{"formula": "cubic Ba2NiPtO6", "sg": "Fm-3m", "xc": "r2SCAN+U", "magnetisation μ_0M [T]": 0.36, "Fermi-level spin polarization [%]": -100}
{"formula": "Ba12Au6Zn", "sg": "Im-3", "xc": "r²SCAN", "magnetisation μ_0M [T]": 0.032, "Fermi-level spin polarization [%]": 6}